Computed values

formula; symmetry; functional; result
rhombohedral Pb₇PoBr₁₂; R3̄, No. 148; r²SCAN+rVV10; "mean Bader charge (Pb) 1.13 e; mean Bader charge (Po) -0.69 e; mean Bader charge (Br) -0.60 e"
rhombohedral TlBiZn₂Cl₈; R3̄, No. 148; r²SCAN+rVV10; "mean Bader charge (Tl) 0.82 e; mean Bader charge (Bi) 1.79 e; mean Bader charge (Zn) 1.17 e; mean Bader charge (Cl) -0.62 e"
orthorhombic Sc₃ZnO; Cmcm, No. 63; r²SCAN; "mean Bader charge (Sc) 1.25 e; mean Bader charge (Zn) -2.17 e; mean Bader charge (O) -1.57 e"
monoclinic Ba₃YMo₂O₉; Cm, No. 8; r²SCAN+U; "mean Bader charge (Ba) 1.58 e; mean Bader charge (Y) 2.18 e; mean Bader charge (Mo) 2.48 e; mean Bader charge (O) -1.32 e"
monoclinic Ti₃Nb₂C₄; C2/m, No. 12; r²SCAN; "mean Bader charge (Ti) 1.68 e; mean Bader charge (Nb) 1.28 e; mean Bader charge (C) -1.90 e"
double perovskite Cs₂AgAuCl₆; I4/mmm, No. 139; r²SCAN+rVV10; "mean Bader charge (Cs) 0.88 e; mean Bader charge (Ag) 0.69 e; mean Bader charge (Au) 0.78 e; mean Bader charge (Cl) -0.54 e"
tetragonal TlYCu₂F₈; I422, No. 97; r²SCAN+U; "mean Bader charge (Tl) 0.91 e; mean Bader charge (Y) 2.43 e; mean Bader charge (Cu) 1.41 e; mean Bader charge (F) -0.77 e"
monoclinic Tl₂SrPaBr₈; P2/m, No. 10; r²SCAN+rVV10; "mean Bader charge (Tl) 0.71 e; mean Bader charge (Sr) 1.61 e; mean Bader charge (Pa) 2.33 e; mean Bader charge (Br) -0.67 e"